{"compound": "silicon", "system": "point defect Sc_Si, charge 0, spin 1/2, about Cs symmetry, nucleus: Si with 4 Si at 2.35 to 2.36 Å, 7.17 Å from the atom with the most spin, mean of 2 alike", "method": "HSE", "remark": "sensitive to the k-mesh; the isotropic part lacks core polarization", "²⁹Si isotropic hyperfine coupling constant [MHz]": -3.51, "anisotropic ²⁹Si hyperfine constant b (A∥ = a + 2b) [MHz]": -1.18}